{"formula": "CH3C(CH2)(CH3)NH2/Ni(111) adsorption system", "xc": "rev-vdW-DF2", "d_min(C–Ni), adsorbate C to surface Ni [Å]": 2.02, "d_min(H–Ni), adsorbate H to surface Ni [Å]": 1.79, "d_min(N–Ni), adsorbate N to surface Ni [Å]": 2.01, "internal C-H bond length of the adsorbate [Å]": 1.15, "longest carbon-carbon bond length in the adsorbate [Å]": 1.54, "internal C-N bond length of the adsorbate [Å]": 1.50}
{"formula": "CH3CNCH3 on the mixed aluminum/nickel-terminated NiAl (110) surface", "xc": "rev-vdW-DF2", "d_min(C–Ni), adsorbate C to surface Ni [Å]": 1.95, "d_min(C–Al), adsorbate C to surface Al [Å]": 2.48, "d_min(N–Al), adsorbate N to surface Al [Å]": 1.94, "d_min(N–Ni), adsorbate N to surface Ni [Å]": 2.11, "internal C-C bond length of the adsorbate [Å]": 1.51, "longest C-N bond length in the adsorbate [Å]": 1.47}
{"formula": "benzene adsorbed on bare NiSi(010), in the setting Pnma, whose b is the shortest axis", "case": "coverage 0.89 × 10¹⁴ cm⁻², molecular state", "xc": "r2SCAN+rVV10", "remark": "the thin slab distorts; the surface is metastable, as it has a lower form", "d_min(C_ads-Ni_surf) [Å]": 2.10, "d_min(C_ads-Si_surf) [Å]": 2.03, "largest Δr(C–C) upon adsorption [Å]": 0.127, "largest Δd(C-H) on adsorption [Å]": 0.015}
{"formula": "CH3N(C)CH2 adsorbed on Ni-terminated δ-Ni2Si(100) (axes b < a < c)", "xc": "rev-vdW-DF2", "d_min(C–Ni), adsorbate C to surface Ni [Å]": 1.85, "d_min(C–Si), adsorbate C to surface Si [Å]": 2.35, "longest C-N bond length in the adsorbate [Å]": 1.46, "longest C-H bond length in the adsorbate [Å]": 1.11}